At the r2SCAN+U shifted to the HSE06 gap level, MgNiF4 (I41md) shows a photon energy at which the direct absorption coefficient reaches 1 μm⁻¹ of 6.50 eV, a computed absorption edge offset above E<sub>g</sub> of 0.14 eV, a photon energy at which the direct absorption coefficient reaches 10 μm⁻¹ of 7.92 eV, an α<sub>dir</sub>(589 nm) of 0.00 per μm and an ideal solar cell efficiency η (thickness L = 0.5 μm, direct absorption) of 0.0 %.
At the r2SCAN+rVV10 level, As<sub>2</sub>AuSn<sub>4</sub> (P-1) shows an EFG V<sub>zz</sub> (As) of -4.14 ×10²¹ V/m², a η<sub>Q</sub>(As) of 0.80, an absolute value of the nuclear quadrupole coupling constant of arsenic of 31.1 MHz and a highest nuclear quadrupole resonance frequency of arsenic of 17.1 MHz.
At the r2SCAN+rVV10 level, Au<sub>3</sub>Bi<sub>4</sub>Sm<sub>3</sub> (I-43d) shows a Bader volume averaged over Sm sites of 19.8 Å³, a Bader volume averaged over Au sites of 25.8 Å³ and a Bader volume averaged over Bi sites of 30.9 Å³.
At the r2SCAN level, Be<sub>3</sub>F<sub>12</sub>K<sub>2</sub>Zn<sub>2</sub> (P2<sub>1</sub>3) shows a K 3p PDOS per atom integrated over occupied states of 6.0, a centre of gravity of the occupied K 3p states with respect to the top of the valence band of -10.41 eV, a Zn 3d PDOS per atom integrated over occupied states of 10, a centre of gravity of the occupied Zn 3d states with respect to the top of the valence band of -2.33 eV, a F 2p PDOS per atom integrated over occupied states of 5.7 and a centre of gravity of the occupied F 2p states with respect to the top of the valence band of -2.41 eV.